Computed values

Q: What does HSE12s give for FeCoNiPt [Pmmm]?
A: The calculated band gap is 0.00 eV.

Task: estimate the GGA-PBEsol result for gallium suboxide [P6_3mc].
Answer: volume 15.9 Å³ per atom

Task: estimate the HSE result for BaSr4N2Te2 [C2/m].
Answer: calculated smallest direct gap 1.641 eV, shear modulus (Hill average) 16.65 GPa, Young's modulus (Hill average) 42.28 GPa, Poisson's ratio (Hill average) 0.270, longitudinal speed of sound in a polycrystal 3.435 km/s and transverse speed of sound in a polycrystal 1.929 km/s

Q: What does GGA-PBEsol give for BeZnS2 [I-42d]?
A: The elastic Debye temperature is 482.6 K.

Task: estimate the WC+SOC result for TiNbAl2 [Fm-3m] (remark: doubtful).
Answer: density of states within about 0.2 eV of the Fermi level 1.002 states/eV per atom

Q: What does mBEEF give for Ta2AsP [Pmc2_1]?
A: The energy of formation is -0.62 eV per atom.

Task: estimate the DFT-LDA result for Ge4SSeTe2 [Pm].
Answer: volume 23.6 Å³ per atom

Task: estimate the r²SCAN result for LuY4 [I4/m] (lattice parameters set to LaY4 values).
Answer: resistivity at 300 K 78.6 μΩ cm